First-principles data

At the BLYP level, FeSi-type RuGe (at a pressure of 8 GPa) shows a volume of 15.0 Å³ per atom.
According to PET-MAD-S 1.6 (machine-learned potential), W2CO in P-6m2 (at a pressure of 15 GPa) has a volume of 10.2 Å³ per atom.